Simulation summary

Calculations on cesium zinc arsenide (CsZnAs) (space group P4/nmm, #129) with DFT-LDA (remark: without LO-TO splitting) yield a highest phonon wavenumber at q = 0 (without LO–TO splitting) of 218 cm-1.

With DFT (PBEsol), we obtain for tin carbide (SnC) (space group Imm2, #44) (remark: without LO-TO splitting) a highest phonon wavenumber at q = 0 (without LO–TO splitting) of 1101 cm-1.

Calculations on Al1 In3 N1 P3 (space group Cm, #8) with GFN1-xTB (tight binding) (remark: without LO-TO splitting) yield a highest phonon wavenumber at q = 0 (without LO–TO splitting) of 394 cm-1.

With DFT-LDA, we obtain for Nb2RuAg (space group P4/mmm) (remark: without LO-TO splitting) a highest phonon wavenumber at q = 0 (without LO–TO splitting) of 257 cm-1.

Calculations on VRu2 (space group Immm) (+1.6% biaxial strain in the (100) plane) with r2SCAN meta-GGA (remark: without LO-TO splitting) yield a highest phonon wavenumber at q = 0 (without LO–TO splitting) of 227 cm-1.

Calculations on Y2NBi (space group P4/nmm) with HSE06 hybrid DFT (remark: without LO-TO splitting) yield a highest phonon wavenumber at q = 0 (without LO–TO splitting) of 509 cm-1.

With PET-OMat-S (machine-learned potential), we obtain for intermetallic CaNi2Ga (space group R-3m, #166) (remark: without LO-TO splitting) a highest phonon wavenumber at q = 0 (without LO–TO splitting) of 261 cm-1.

With PBEsol+D3(BJ)-ATM, we obtain for cesium potassium phosphide (CsK2P) (space group Fm-3m, #225) (remark: without LO-TO splitting) a highest phonon wavenumber at q = 0 (without LO–TO splitting) of 144 cm-1.

With DFT (PBEsol), we obtain for lanthanum gallium selenide (La2GaSe) (space group R-3m, #166) (remark: without LO-TO splitting) a highest phonon wavenumber at q = 0 (without LO–TO splitting) of 171 cm-1.

With r2SCAN meta-GGA, we obtain for OsBiSb (space group Pmn21) (remark: without LO-TO splitting) a highest phonon wavenumber at q = 0 (without LO–TO splitting) of 221 cm-1.

Calculations on ZrSSe (space group P21/m) (+1.5% biaxial strain in the (100) plane) with r2SCAN+D3(BJ) (remark: without LO-TO splitting) yield a highest phonon wavenumber at q = 0 (without LO–TO splitting) of 309 cm-1.

Calculations on Zr3C2 (space group P-3m1) (+1.5% biaxial strain in the (11-20) plane) with PET-MAD-S 1.6 (machine-learned potential) (remark: without LO-TO splitting) yield a highest phonon wavenumber at q = 0 (without LO–TO splitting) of 569 cm-1.

With r2SCAN meta-GGA, we obtain for SrBi2O6 (space group P-31m) (+1.5% biaxial strain in the (10-10) plane) (remark: without LO-TO splitting) a highest phonon wavenumber at q = 0 (without LO–TO splitting) of 570 cm-1.

Calculations on iron aluminum silicide (Fe2AlSi) (space group P4/mmm, #123) (-3.6% (100) biaxial strain, out-of-plane dimension fixed) with MACE-MPA-0 (machine-learned potential) (remark: without LO-TO splitting) yield a highest phonon wavenumber at q = 0 (without LO–TO splitting) of 457 cm-1.

Calculations on intermetallic MgHfPtZn (space group F-43m, #216) (at a pressure of 5 GPa) with PBEsol+SOC (remark: without LO-TO splitting) yield a highest phonon wavenumber at q = 0 (without LO–TO splitting) of 289 cm-1.

With r2SCAN meta-GGA, we obtain for intermetallic Ti3Ni (space group P4/mmm, #123) (remark: without LO-TO splitting) a highest phonon wavenumber at q = 0 (without LO–TO splitting) of 283 cm-1.